First-principles data

According to DD-r2SCANH with spin-orbit coupling, Li2Ge2S5 [Pmm2] has a calculated energy band gap of 2.8 eV.
At the r²SCAN level, Ti5Al8B26 [P6/mmm, no. 191] shows a bulk modulus K of 216 GPa.